{"compound": "Pca2₁ ZrO2 with 6.25% Gd on cation sites, compensated by vacancies on 1.56% of O sites", "system": "one Zr30Gd2O63 quasi-random supercell as a single-domain (001) film, equibiaxial strain of +1%, Voigt axes set with 1 on the long axis and 3 on the polarization vector counted from the fluorite structure", "method": "r2SCAN", "remark": "not checked against measurements", "C44 [GPa]": 73, "C55 [GPa]": 65, "C66 [GPa]": 96}
{"compound": "polar orthorhombic (Pca21) HfO2 with Y on 6.25% of the cation sites and F on 3.12% of the anion sites", "system": "stress-free, one quasi-random Hf30Y2O62F2 cell, single domain, axis 1 the long one and 3 along the polarization as counted from fluorite", "method": "PBEsol", "remark": "not checked against measurements", "C44 [GPa]": 88, "C55 [GPa]": 87, "C66 [GPa]": 125}
{"compound": "polar orthorhombic (Pca21) HfO2 with La on 18.8% of the cation sites and compensating vacancies on 4.69% of the O sites", "system": "stress-free, one quasi-random Hf26La6O61 cell, single domain, axis 1 the long one and 3 along the polarization as counted from fluorite", "method": "r2SCAN+rVV10", "remark": "not checked against measurements; the polar phase is strongly distorted", "C44 [GPa]": 79, "C55 [GPa]": 70, "C66 [GPa]": 72}
{"compound": "HfO2 in the polar orthorhombic Pca2_1 structure doped with Si at 6.25% of cation sites and containing uncompensated O vacancies at 3.12% of O sites", "system": "unstressed, one Hf30Si2O62 special quasi-random structure, single-domain, long axis labelled 1, positive 3 along the polarization relative to the fluorite parent phase", "method": "LDA", "remark": "not checked against measurements", "C44 [GPa]": 94, "C55 [GPa]": 82, "C66 [GPa]": 123}
{"compound": "Pca2₁ ZrO2 with 6.25% In on cation sites, compensated by vacancies on 1.56% of O sites", "system": "one Zr30In2O63 quasi-random supercell as a single-domain (111) film, equibiaxial strain of +2%, Voigt axes set with 1 on the long axis and 3 on the polarization vector counted from the fluorite structure", "method": "PBEsol", "remark": "not checked against measurements", "C44 [GPa]": 70, "C55 [GPa]": 53, "C66 [GPa]": 89}
{"compound": "polar orthorhombic (Pca21) HfO2 with V on 6.25% of the cation sites and N on 3.12% of the anion sites", "system": "stress-free, one quasi-random Hf30V2O62N2 cell, single domain, axis 1 the long one and 3 along the polarization as counted from fluorite", "method": "HSE06", "remark": "not checked against measurements", "C44 [GPa]": 91, "C55 [GPa]": 74, "C66 [GPa]": 119}
{"compound": "polar orthorhombic (Pca21) Hf0.5Zr0.5O2 with uncompensated vacancies on 3.12% of the O sites", "system": "(111) film at +2% biaxial strain, one quasi-random Hf16Zr16O62 cell, single domain, axis 1 the long one and 3 along the polarization as counted from fluorite", "method": "r2SCAN", "remark": "not checked against measurements", "C44 [GPa]": 83, "C55 [GPa]": 68, "C66 [GPa]": 111}
{"compound": "Pca2₁ HfO2 with 3.12% Ba on cation sites, compensated by vacancies on 1.56% of O sites", "system": "one Hf31BaO63 quasi-random supercell as a single-domain (001) film, equibiaxial strain of +3%, Voigt axes set with 1 on the long axis and 3 on the polarization vector counted from the fluorite structure", "method": "PBEsol", "remark": "not checked against measurements", "C44 [GPa]": 74, "C55 [GPa]": 31, "C66 [GPa]": 80}
{"compound": "Pca2₁ Hf0.5Zr0.5O2 with 3.12% Ca on cation sites, compensated by vacancies on 1.56% of O sites", "system": "one Zr16Hf15CaO63 quasi-random supercell as a single-domain (111) film, equibiaxial strain of +3%, Voigt axes set with 1 on the long axis and 3 on the polarization vector counted from the fluorite structure", "method": "PBEsol", "remark": "not checked against measurements", "C44 [GPa]": 65, "C55 [GPa]": 39, "C66 [GPa]": 77}
{"compound": "Pca2₁ ZrO2 with 6.25% Nd on cation sites, compensated by vacancies on 1.56% of O sites", "system": "unstressed, one Zr30Nd2O63 special quasi-random structure, single-domain, long axis labelled 1, positive 3 along the polarization relative to the fluorite parent phase", "method": "r2SCAN", "remark": "not checked against measurements", "C44 [GPa]": 80, "C55 [GPa]": 70, "C66 [GPa]": 103}
{"compound": "Pca2₁ HfO2 with 3.12% Sr on cation sites, compensated by vacancies on 1.56% of O sites", "system": "one Hf31SrO63 quasi-random supercell as a single-domain (001) film, equibiaxial strain of 0%, Voigt axes set with 1 on the long axis and 3 on the polarization vector counted from the fluorite structure", "method": "r2SCAN+rVV10", "remark": "not checked against measurements", "C44 [GPa]": 95, "C55 [GPa]": 91, "C66 [GPa]": 127}
{"compound": "Pca2₁ Hf0.5Zr0.5O2 with Sc on 6.25% and W on 3.12% of the cation sites", "system": "unstressed, one Zr15Hf14Sc2WO64 special quasi-random structure, single-domain, long axis labelled 1, positive 3 along the polarization relative to the fluorite parent phase", "method": "r2SCAN", "remark": "not checked against measurements", "C44 [GPa]": 89, "C55 [GPa]": 83, "C66 [GPa]": 123}
{"compound": "Pca2₁ ZrO2 with 3.12% Sr on cation sites, compensated by vacancies on 1.56% of O sites", "system": "one Zr31SrO63 quasi-random supercell as a single-domain (111) film, equibiaxial strain of -3%, Voigt axes set with 1 on the long axis and 3 on the polarization vector counted from the fluorite structure", "method": "LDA", "remark": "not checked against measurements", "C44 [GPa]": 85, "C55 [GPa]": 93, "C66 [GPa]": 122}
{"compound": "Pca2₁ ZrO2 with 3.12% Mg on cation sites, compensated by vacancies on 1.56% of O sites", "system": "one Zr31MgO63 quasi-random supercell as a single-domain (001) film, equibiaxial strain of -1%, Voigt axes set with 1 on the long axis and 3 on the polarization vector counted from the fluorite structure", "method": "LDA", "remark": "not checked against measurements", "C44 [GPa]": 81, "C55 [GPa]": 88, "C66 [GPa]": 126}
{"compound": "polar Pca2₁ Hf0.5Zr0.5O2 with cation-site Nb and anion-site N fractions of 12.5% and 6.25% respectively", "system": "unstressed, one Hf14Zr14Nb4O60N4 special quasi-random structure, single-domain, long axis labelled 1, positive 3 along the polarization relative to the fluorite parent phase", "method": "LDA", "remark": "not checked against measurements", "C44 [GPa]": 90, "C55 [GPa]": 96, "C66 [GPa]": 135}
{"compound": "Hf0.5Zr0.5O2 (Pca2₁) doped with Ti at 12.5% of the cation sublattice", "system": "one Hf14Zr14Ti4O64 quasi-random supercell as a single-domain (001) film, equibiaxial strain of +2%, Voigt axes set with 1 on the long axis and 3 on the polarization vector counted from the fluorite structure", "method": "r2SCAN+rVV10", "remark": "not checked against measurements", "C44 [GPa]": 79, "C55 [GPa]": 37, "C66 [GPa]": 90}